Simulation summary

According to PBEsol, V2In [I4/mmm] (+3% uniaxial strain along [001], other dimensions held) has a near-Fermi-level density of states (DOS, window half-width ≈ 0.2 eV) of 0.717 states/eV per atom, a Fermi velocity averaged over the Fermi surface of 3.493 10⁵ m/s, an unscreened plasma energy averaged over polarisation directions of 4.017 eV, an ωp (basal plane) of 4.725 eV, a c-axis unscreened plasma energy of 1.941 eV and a (ρλ)_avg over directions of 12.58 10⁻¹⁶ Ω m².

According to HSE06, VMo2Mn [F-43m, #216] has a bulk modulus B0 of 265 GPa.

At the r2SCAN level, V4ZnSnC2 [P-6m2, #187] (remark: without LO-TO splitting) shows a maximum zone-center phonon frequency (no LO-TO splitting) of 684 cm^-1.

According to PBEsol, BaAgZnAs2 [I-4m2, #119] (in the unit cell of BaCuZnAs2) has a basal-plane resistivity due to electron-phonon scattering at 300 K of 55.00 μΩ-cm, a c-axis resistivity due to electron-phonon scattering at 300 K of 42.48 μΩ-cm, a λe-ph of 0.702 and an electronic mean free path at T = 300 K of 3.980 nm.

At the AM05 level, Sr2SiO4 (strontium orthosilicate) [I4/mmm, #139] shows a Debye temperature from elastic constants of 570.8 K.

According to optB88-vdW, SrCaZn2Cl8 [I-4, #82] has a direction-averaged hole mass mh (harmonic mean) of 1.684 mₑ, a VRH shear modulus G of 15.24 GPa, a Young's modulus E in the Hill approximation of 40.61 GPa, a maximum zone-centre vibrational frequency of the computational cell of 287.4 cm^-1, a Hill-averaged Poisson ratio of 0.332 and a polycrystalline longitudinal elastic wave velocity vl of 4.453 km s⁻¹.

At the PBEsol level, IrRu [R-3m] shows a ΔHf of 0.0 eV atom⁻¹.

At the r²SCAN+rVV10 level, Co2SbAsS2 [P21] (+2% uniaxial strain along [001]) shows a calculated E_gap of 0.7 eV.

At the SevenNet-l3i5 (machine-learned potential) level, CaAg2SnTe4 [I-42m, #121] shows a C44 of 8.98 GPa, a Hill-averaged Poisson ratio of 0.403, a polycrystalline longitudinal elastic wave velocity vl of 2.914 km s⁻¹, a polycrystalline shear wave velocity of 1.176 km s⁻¹ and a Debye temperature from elastic constants of 119.5 K.

At the r2SCAN level, TiNiSb [P63mc, #186] shows a near-Fermi-level density of states (DOS, window half-width ≈ 0.2 eV) of 0.621 states/eV per atom, an unscreened plasma energy averaged over polarisation directions of 2.503 eV, an ωp (basal plane) of 1.447 eV, a c-axis unscreened plasma energy of 3.823 eV, a (ρλ)_avg over directions of 23.09 10⁻¹⁶ Ω m² and a ρ0λ within the basal plane of 62.88 10⁻¹⁶ Ω m².

At the HSE06 level, ordered Sn0.25Si0.625Ge0.125 [Pm, #6] shows a bulk modulus B0 of 75 GPa.

At the PBEsol level, AgIn4AlTe8 [P-42m, #111] shows an effective mass of electrons of 0.08 mₑ.

In experiments on unstrained NbSe2 (P63/mmc), the band gap is 0 eV (a metal, no gap). According to LDA, 3R-niobium diselenide ([11-20] axis strained by -1.5%, remaining dimensions unchanged) has a calculated E_gap of 0.0 eV.

At the r2SCAN level, CsBaN3O6 [R3, #146] (in the unit cell of CsCaN3O6) shows a calculated E_gap of 2.4 eV.

At the MGGAC level, Sn2Pb2S2TeSe [Pm, #6] ([100] axis strained uniaxially by +2.4%) shows a calculated minimum vertical band gap of 1.233 eV.

According to HSE06+D3(BJ), P2Se [P21/m, #11] has a calculated E_gap of 0.7 eV.